Computed values

GaBiO3 (#167) was studied in revPBE (remark: doubtful: it includes the strain energy of another functional's geometry), where its formation energy from the elements equals -1.28 eV/atom. Within PW91, CaF2-type CoSi2 (+2% biaxial strain in the (001) plane) is found to have a lowest q = 0 optical phonon frequency ν_opt (minus sign if imaginary) of 293.0 cm⁻¹. Within r2SCAN+rVV10, BaBi2Pb (#123) is found to have an elastic constant C33 of 67.74 GPa, an elastic constant C44 of 25.79 GPa, a ν (Hill average) of 0.315, a vL (polycrystal) of 2.627 km s⁻¹, a transverse wave speed cT in a polycrystalline solid of 1.366 km s⁻¹ and a θD from elastic constants of 141.4 K. Al2PAs (#160) was studied in PBE+D3, where its direction-averaged hole mass mh (harmonic mean) equals 0.282 m₀, its isotropic shear modulus μ (Hill approximation) equals 44.55 GPa, its Young's modulus (Voigt–Reuss–Hill average) equals 112.0 GPa, its elastic constant C11 equals 144.7 GPa and its elastic constant C12 equals 47.31 GPa. Within rSCAN, FePb2TaO6 (#51) (remark: not the ground state) is found to have a total magnetic moment per atom of 0.50 μB per atom. In6P5As (#21) (+2% biaxial strain in the (001) plane) was studied in PET-OMAD-S (machine-learned potential), where its strain-induced change in total energy equals 5.180 meV/atom and its mean in-plane stress (negative in compression) equals 1.581 GPa. Within r2SCAN, SnZrSe4 (#82) (+3% biaxial strain in the (001) plane, other dimensions held) is found to have a conduction-band effective mass of 0.64 m₀. Within PET-OMat-S (machine-learned potential), Ir6Pt (#166) is found to have a V/N of 14.7 Å³/atom.